DFT results

Calculations on KNbO3 (P4mm) (-2.25% [110] uniaxial strain) with WC (remark: doubtful) yield a directional harmonic mean hole mass ⟨1/mh*⟩⁻¹ of 1.436 mₑ.

Calculations on FeNiB2 (Pmc21) (uniaxially strained by +1.6% along [010], zero transverse strain) with LDA (remark: doubtful) yield a DOS within ~0.2 eV of EF of 0.245 states/eV per atom.

With HSE06, we obtain for VPtSSe3 (P3m1) (+4.5% shear, axes [1-100] and [0001]) a magnetization M of 0.25 μB per atom.

With PW91, we obtain for MnPdCoNi5 (Pmm2) a magnetization M of 1.08 μB per atom.

Calculations on GaAl2Bi3 (P3m1) with PBEsol yield a volume of 31.9 A^3/atom.

With PBE, we obtain for CaZrGe2Si2 (Imm2) (remark: doubtful) a DOS within ~0.2 eV of EF of 0.444 states/eV per atom.

Calculations on BeIn2P2S (P-6m2) with rSCAN yield a CBM effective mass of 0.38 mₑ.

Calculations on Sn2GeSe6 (P-31m) (+2.4% biaxial (0001) strain at constant perpendicular cell length) with LDA (remark: without LO-TO splitting) yield a maximum zone-center phonon frequency (no LO-TO splitting) of 250 cm⁻¹.